gallium nitride (GaN), boron–fluorine complex (B(Ga)–F(N)), charge +1, spin 1/2, about C1 symmetry, nucleus: Ga with 4 N at 1.93 to 1.96 Å, 3.15 Å from the atom with the most spin by HSE (remark: this charge is never the stable one; the isotropic part lacks core polarization) → ⁶⁹Ga isotropic hyperfine coupling 87.6 MHz, ⁶⁹Ga anisotropic hyperfine parameter b (A∥ = a + 2b) 3.57 MHz
gallium arsenide (GaAs), gallium–sulfur complex (Ga(As)–S(As)), charge 0, spin 1/2, about C1 symmetry, nucleus: Ga with 4 Ga at 2.37 to 2.52 Å, part of the defect and with the most spin by HSE (remark: sensitive to the k-mesh; the isotropic part lacks core polarization) → ⁶⁹Ga isotropic hyperfine coupling -66.1 MHz, ⁶⁹Ga anisotropic hyperfine parameter b (A∥ = a + 2b) 78.3 MHz
zinc-blende GaP [F-43m], vacancy of Ga next to interstitial H, charge 0, spin 1, about C3v symmetry, nucleus: Ga with 4 P at 2.36 Å, 4.6 Å from the atom with the most spin, mean of 3 alike by DD-PBE0 on HSE06 geometries (remark: the isotropic part lacks core polarization) → ⁶⁹Ga isotropic hyperfine coupling -5.17 MHz, ⁶⁹Ga anisotropic hyperfine parameter b (A∥ = a + 2b) -0.13 MHz
indium gallium zinc oxide (InGaZnO₄) [No. 10], technetium incorporated on the gallium sublattice, Ga and Zn ordered in rows, charge +1, spin 3/2, about Cs symmetry, nucleus: Ga with 5 O at 1.86 to 2.21 Å, 3.41 Å from the atom with the most spin, mean of 2 alike by DD-PBE0 on HSE06 geometries (remark: the isotropic part lacks core polarization) → ⁶⁹Ga isotropic hyperfine coupling 40.9 MHz, ⁶⁹Ga anisotropic hyperfine parameter b (A∥ = a + 2b) 1.81 MHz
β-Ga₂O₃ [No. 12], lithium–silicon complex (Li(Ga)–Si(Ga)), charge +1, spin 1, on the Ga site with 4 O at a mean 1.84 Å and the Ga site with 4 O at a mean 1.84 Å, about C1 symmetry, nucleus: Ga with 4 O at 1.82 to 1.90 Å, 3.52 Å from the atom with the most spin by HSE (remark: the isotropic part lacks core polarization) → ⁶⁹Ga isotropic hyperfine coupling -40.0 MHz, ⁶⁹Ga anisotropic hyperfine parameter b (A∥ = a + 2b) 0.69 MHz
bixbyite In₂O₃ [No. 206], gallium–gallium complex (Ga(In)–Ga(In)), charge +1, spin 1/2, on the In site with 6 O at a mean 2.18 Å and the In site with 6 O at a mean 2.19 Å, about C1 symmetry, nucleus: Ga with 5 O at 1.90 to 2.06 Å, part of the defect, 2.75 Å from the atom with the most spin by HSE (remark: the isotropic part lacks core polarization) → ⁶⁹Ga isotropic hyperfine coupling -38.3 MHz, ⁶⁹Ga anisotropic hyperfine parameter b (A∥ = a + 2b) -0.56 MHz
MgO [Fm-3m], Ga on Mg's site next to Ga on Mg's site, charge -1, spin 1/2, about C2h symmetry, nucleus: Ga with 5 O at 2.13 to 2.44 Å, part of the defect and with the most spin, mean of 2 alike by r²SCAN on HSE06 geometries (remark: this charge is never the stable one; the isotropic part lacks core polarization; in a test radical the isotropic part was over 25% off the all-electron value) → ⁶⁹Ga isotropic hyperfine coupling 5173 MHz, ⁶⁹Ga anisotropic hyperfine parameter b (A∥ = a + 2b) 11.4 MHz